First-principles data

Calculations on cadmium zinc mercury selenide (Cd4ZnHg3Se8) in Cm with HSE06 (remark: doubtful: it includes the strain energy of another functional's geometry) yield an energy of mixing from CdHgSe2 and CdZnSe2 in the Pmn21 structure of 3.001 meV/atom.